DFT results

- triclinic V₃RbCs₂F₁₂ [P-1]: r2SCAN+U calculated smallest valence-to-conduction band separation at the same k-point 1.71 eV
- Li6CuCl8 [I4/mmm]: r2SCAN+U calculated smallest valence-to-conduction band separation at the same k-point 1.35 eV